DFT results

KCrS2 (R-3m) by r2SCAN (remark: without LO-TO splitting) => highest zone-center phonon frequency 335 cm-1
BiIn2Se4 (Imma) by r2SCAN+rVV10 (remark: without LO-TO splitting) => highest zone-center phonon frequency 187 cm-1
Mg2MoO4(SeO3) (P21) by r2SCAN (remark: without LO-TO splitting) => highest zone-center phonon frequency 963 cm-1
PtGeSe4 (C2/m) by r2SCAN+rVV10 (remark: without LO-TO splitting) => highest zone-center phonon frequency 251 cm-1